Computed values

Compound & System & Functional & Result \\
\hline
W substituting for Al at the Σ5 (310)[001] symmetric tilt grain boundary in IrAl with the CsCl structure & most energetically favourable site, 1 impurity atom per 0.85 nm² & r²SCAN & distance between the tungsten solute and its closest iridium neighbor 2.69 Å; distance between the tungsten solute and its closest aluminum neighbor 2.79 Å; magnetic moment of the W solute (Hirshfeld) 0.00 μB; Voronoi volume of the W solute 16.0 Å3 \\
fcc Ir symmetric tilt Σ5 (310)/[001] GB with W solute & most energetically favourable site, 1 impurity atom per 0.94 nm² & r²SCAN & distance between the tungsten solute and its closest iridium neighbor 2.62 Å; Q_Bader(W solute) 1.40 e; Voronoi volume of the W solute 14.0 Å3 \\